Calculated properties

Q: What does r2SCAN with half a core hole give for an O atom (neighbours Ga at 1.84 Å (which has 3 O), Zn at 1.94 Å (4 O), Zn at 1.95 Å (4 O), Zn at 2.36 Å (5 O); 3.33 Å from the defect) at an O vacancy (charge 0; the missing O was bonded to 2 Ga and 3 Zn; nearest metals Zn at 1.7 Å, Ga at 1.7 Å, Ga at 2.3 Å, Zn at 2.4 Å and Zn at 2.5 Å) in underdense amorphous InGaZnO<sub>4</sub> of density 5.53 g/cm³ (1 eV broadening, energy scale calibrated to ZnO's measured peak) (remark: such values missed their lab check; a learned potential made the glass)?
A: The onset of the O K-edge absorption (where the cross-section reaches 0.25 Mb) is 531.60 eV, the centroid of the O K-edge absorption (over 528 to 548 eV) is 539.14 eV, the peak energy of the O K-edge absorption (1st of 3 peaks) is 535.4 eV, the peak energy of the O K-edge absorption (2nd of 3 peaks) is 538.6 eV and the peak energy of the O K-edge absorption (3rd of 3 peaks) is 547.2 eV.

Task: estimate the r2SCAN with half a core hole result for an O atom (neighbours In at 2.06 Å (which has 6 O), In at 2.07 Å (5 O), In at 2.18 Å (6 O)) in amorphous In-Ga-Zn-O (In:Ga:Zn = 4:1:1) (defect-free, quenched sample 1, 1 eV broadening, energy scale calibrated to ZnO's measured peak) (remark: such values missed their lab check; a learned potential made the glass).
Answer: onset of the O K-edge absorption (where the cross-section reaches 0.25 Mb) 530.89 eV, centroid of the O K-edge absorption (over 528 to 548 eV) 538.30 eV, peak energy of the O K-edge absorption (1st of 3 peaks) 533.5 eV, peak energy of the O K-edge absorption (2nd of 3 peaks) 537.2 eV and peak energy of the O K-edge absorption (3rd of 3 peaks) 539.8 eV

Task: estimate the LAK with a full core hole on r2SCAN geometries result for an O atom (neighbours Ga at 1.88 Å (which has 5 O), Ga at 2.05 Å (5 O), In at 2.10 Å (5 O), In at 2.37 Å (6 O)) in indium gallium oxide (amorphous, 1 In per 1 Ga) (defect-free, quenched sample 3, 1 eV broadening, energy scale calibrated to ZnO's measured peak) (remark: such values missed their lab check; a learned potential made the glass).
Answer: onset of the O K-edge absorption (where the cross-section reaches 0.25 Mb) 532.16 eV, centroid of the O K-edge absorption (over 528 to 548 eV) 538.93 eV, peak energy of the O K-edge absorption (1st of 4 peaks) 534.8 eV, peak energy of the O K-edge absorption (2nd of 4 peaks) 536.6 eV, peak energy of the O K-edge absorption (3rd of 4 peaks) 540.0 eV and peak energy of the O K-edge absorption (4th of 4 peaks) 546.7 eV

Q: What does r2SCAN with half a core hole give for an O atom (neighbours In at 2.05 Å (which has 6 O), In at 2.11 Å (5 O), In at 2.20 Å (6 O)) in amorphous In-Ga-Zn-O (In:Ga:Zn = 3:1:2) (defect-free, quenched sample 3, 1 eV broadening, energy scale calibrated to ZnO's measured peak) (remark: such values missed their lab check; a learned potential made the glass)?
A: The onset of the O K-edge absorption (where the cross-section reaches 0.25 Mb) is 531.30 eV, the centroid of the O K-edge absorption (over 528 to 548 eV) is 538.36 eV, the peak energy of the O K-edge absorption (1st of 2 peaks) is 533.5 eV and the peak energy of the O K-edge absorption (2nd of 2 peaks) is 535.8 eV.

Task: estimate the r2SCAN with a full core hole result for an O atom (neighbours Zn at 1.87 Å (which has 3 O), Zn at 2.02 Å (5 O), Zn at 2.06 Å (4 O), Zn at 2.14 Å (5 O)) in amorphous In-Ga-Zn-O (In:Ga:Zn = 1:1:4) (defect-free, quenched sample 1, 1 eV broadening, energy scale calibrated to ZnO's measured peak) (remark: such values missed their lab check; a learned potential made the glass).
Answer: onset of the O K-edge absorption (where the cross-section reaches 0.25 Mb) 531.63 eV, centroid of the O K-edge absorption (over 528 to 548 eV) 538.54 eV, peak energy of the O K-edge absorption (1st of 4 peaks) 533.7 eV, peak energy of the O K-edge absorption (2nd of 4 peaks) 536.2 eV, peak energy of the O K-edge absorption (3rd of 4 peaks) 538.8 eV and peak energy of the O K-edge absorption (4th of 4 peaks) 544.7 eV

Q: What does r2SCAN with a full core hole give for an O atom (neighbours Ga at 1.86 Å (which has 5 O), Ga at 1.88 Å (4 O), Ga at 1.90 Å (5 O)) in non-crystalline Ga<sub>2</sub>O<sub>3</sub> (defect-free, quenched sample 4, rearranged to a lower form, 1 eV broadening, energy scale calibrated to ZnO's measured peak) (remark: such values missed their lab check; a learned potential made the glass)?
A: The onset of the O K-edge absorption (where the cross-section reaches 0.25 Mb) is 533.07 eV, the centroid of the O K-edge absorption (over 528 to 548 eV) is 539.16 eV, the peak energy of the O K-edge absorption (1st of 3 peaks) is 534.5 eV, the peak energy of the O K-edge absorption (2nd of 3 peaks) is 537.1 eV and the peak energy of the O K-edge absorption (3rd of 3 peaks) is 541.7 eV.

Q: What does r2SCAN with half a core hole give for an O atom (neighbours Ga at 1.81 Å (which has 4 O), Ga at 1.88 Å (5 O), Zn at 1.93 Å (5 O)) in amorphous In-Ga-Zn-O (In:Ga:Zn = 2:1:2) (defect-free, quenched sample 3, 1 eV broadening, energy scale calibrated to ZnO's measured peak) (remark: such values missed their lab check; a learned potential made the glass)?
A: The onset of the O K-edge absorption (where the cross-section reaches 0.25 Mb) is 532.87 eV, the centroid of the O K-edge absorption (over 528 to 548 eV) is 539.65 eV, the peak energy of the O K-edge absorption (1st of 3 peaks) is 534.6 eV, the peak energy of the O K-edge absorption (2nd of 3 peaks) is 540.8 eV and the peak energy of the O K-edge absorption (3rd of 3 peaks) is 542.7 eV.

Task: estimate the r2SCAN with a full core hole result for an O atom (neighbours Ga at 1.83 Å (which has 4 O), Ga at 1.87 Å (5 O), Ga at 1.96 Å (5 O)) in amorphous In-Ga-Zn-O (In:Ga:Zn = 1:3:2) (defect-free, quenched sample 1, 1 eV broadening, energy scale calibrated to ZnO's measured peak) (remark: such values missed their lab check; a learned potential made the glass).
Answer: onset of the O K-edge absorption (where the cross-section reaches 0.25 Mb) 532.77 eV, centroid of the O K-edge absorption (over 528 to 548 eV) 539.21 eV, peak energy of the O K-edge absorption (1st of 2 peaks) 534.8 eV and peak energy of the O K-edge absorption (2nd of 2 peaks) 539.7 eV